Computed values

DFT-PBEsol gives TaIrCo4 in F-43m a mean density of states in a window of roughly ±0.4 eV centred on E_F of 1.361 states/eV per atom, a spin polarization around the Fermi energy of -47.14 % and a maximum atom-resolved spin moment of 1.306 Bohr magnetons. HSE12s predicts that orthorhombic Ti4N in Cmmm, No. 65 has a mean density of states in a window of roughly ±0.4 eV centred on E_F of 0.431 states/eV per atom.